Computed values

* CdCsMgNaSb2 (space group Cm, monoclinic): PBEsol volume 31.5 Å³/atom
* Cu2MnO6Te (space group R3, rhombohedral), neutral antisite Mn on the Te sublattice (Mn_Te), 40-atom cell: TASK (remark: doubtful: the moment doesn't fit the electron count, so bands are partly filled on this k-mesh) theoretical energy gap between occupied and unoccupied states 0.000 eV